Computed values

Crystal, Space group, Case, Functional, Remark, Result
Ruddlesden-Popper O4Sr2Zr, -, P = 8 GPa, MS2, doubtful, effective mass of electrons 0.50 m₀
trigonal ordered Cd0.5Zn0.5O, P3m1, -0.75% biaxial strain parallel to (0001), PBEsol, -, lattice parameter a 3.357 Å; length of lattice vector c 17.02 Å; ρ 6.293 g/cm^3; average nearest-neighbor distance ⟨dNN⟩ 2.030 Å; minimum distance from Zn to its nearest neighbors 1.936 Å; maximum distance from Zn to its first-shell neighbors 2.026 Å